Simulation summary

4H-carborundum [P63mc], manganese-on-carbon substitution, 4H, C(k) site, charge state +2, 3 unpaired electrons, off-center Mn resembling an interstitial-vacancy pair, free-carrier scattering neglected, defect concentration 1×10²⁰ cm⁻³, directionally averaged by PBEsol (partly with r²SCAN force constants) + T-matrix and Boltzmann transport (remark: the same calculation in r2SCAN missed its lab check on dopants that give free carriers; the defect's scattering is probably a little low; leaves out scattering by the defect's spin or reorientation; from a small supercell, whose images affect the defect strongly) → reduction in lattice thermal conductivity at 300 K 70 %, excess thermal resistivity at 300 K 5.5 m K/kW